DFT results

compound & space group & case & functional & remark & result \\
\hline
GaSnSe & C2/m & - & MS-PBEl & - & mean density of states in a window of roughly ±0.4 eV centred on EF 0.264 states/eV per atom \\
Si2GeSn & No. 8 & uniaxial strain ε = -1% along [010] & DFT-r2SCAN & without LO-TO splitting & ω_max(Γ) 436 1/cm \\